amorphous In-Ga-Zn oxide (In:Ga:Zn = 1:2:1), O atom (bonded to 1 In and 2 Ga; 2.50 Å from the defect) at interstitial H (charge -1; as H on metal; nearest metals Ga at 1.5 Å, Ga at 2.7 Å, In at 2.8 Å, Ga at 3.0 Å and Ga at 3.0 Å) by LAK on r2SCAN geometries (remark: such values missed their lab check; a learned potential made the glass; usually not the lowest form at this charge; includes a lasting rearrangement of the glass) -> oxygen-17 quadrupolar coupling C_Q 5.25 MHz
the gas-phase dissociative ionization e⁻ + ZrF4(PH3) → ZrF3(PH3)⁺ + F + 2 e⁻ by ωB97M-V//ωB97X-D3(BJ) (remark: not checked against measurements) -> thermodynamic threshold (T = 0 K) 12.92 eV
solid Al2(OtBu)6, molecular crystal, space group P-1, 1 formula unit per primitive cell, hypothetical packing copied from the In analogue, an ordered model of a disordered crystal by rev-vdW-DF2 -> Al-O bond length (avg.) 1.780 Å, shortest intermolecular hydrogen–hydrogen contact distance 2.21 Å, shortest intermolecular d(C···H) 2.85 Å, shortest intermolecular carbon–carbon contact distance 3.72 Å
monoclinic (P21/c) Hf0.5Zr0.5O2 with Gd on 12.5% of the cation sites and compensating vacancies on 3.12% of the O sites, clamped to the polar phase's (001) plane at +2% biaxial strain, in its own lowest orientation, one quasi-random Hf14Zr14Gd4O62 cell by DFT (LDA) (remark: not checked against measurements) -> shortest lattice parameter of the pseudocubic cell 5.131 Å, intermediate pseudocubic lattice parameter 5.144 Å, largest pseudocubic lattice parameter 5.310 Å